The reaction O-H* + RuO4 → O-RuO3(OH)* at a full inhibitor layer of HCOOH (bound by HCOOH + OH* → CHO2* + H2O; 4.1 per nm²), less one molecule per cell, on a-SiO2 with an OH site density of 4.1 sites/nm² (10 Pa gas pressure, 1.45 nm² cell) was studied in transition-state theory on rev-vdW-DF2//r2SCAN+rVV10 (remark: not checked against measurements; one patch of a glass that a learned potential made; the slab has a lower form; with estimated vibrations), where its log10 of the rate constant from the adsorbed state in s⁻¹ at 250 °C equals -3.1.